First-principles data

LDA predicts that a neutral As vacancy (8-fold site) in Ca2La4As3N2 (I4/mmm) (33-atom cell) has a density of states within about 0.4 eV of the Fermi energy of 0.291 states/eV per atom.
r²SCAN gives Ni5Co6 (C2/m) a density of states within about 0.4 eV of the Fermi energy of 0.932 states/eV per atom, a spin polarization near E_F of -72.40 % and a highest spin magnetic moment among all atomic sites of 1.910 Bohr magnetons.
AM05 gives a Hg dopant on a Ga site in TlSe-type In0.5Ga0.5Se (1 in 8) a density of states within about 0.4 eV of the Fermi energy of 0.226 states/eV per atom.
GGA-PBEsol gives a neutral Au-on-In antisite defect (next to 3 Ag, 5 Au and 2 In) in Au3Ag2In3 (C2/m) (24-atom cell) a density of states within about 0.4 eV of the Fermi energy of 0.306 states/eV per atom.
SCAN+rVV10 gives Mo2CoNi3Si6 (Pm) a density of states within about 0.4 eV of the Fermi energy of 0.483 states/eV per atom.
LDA predicts that CaAl2Si2 (P63/mmc) has a density of states within about 0.4 eV of the Fermi energy of 0.199 states/eV per atom.
HSE12s predicts that Na substituting for Zr in ZrRu3C (Pm-3m) (1 in 8) has a density of states within about 0.4 eV of the Fermi energy of 0.230 states/eV per atom.
r2SCAN+SOC gives a neutral Pd-on-Y antisite defect in Y2PdAg (P4/mmm) (32-atom cell) a density of states within about 0.4 eV of the Fermi energy of 0.634 states/eV per atom.